DFT results

ordered InAs₀.₅P₀.₅ [P4̄m2]; GFN1-xTB (tight binding); lowest optical phonon frequency at Γ (imaginary shown as negative) 33.32 cm^-1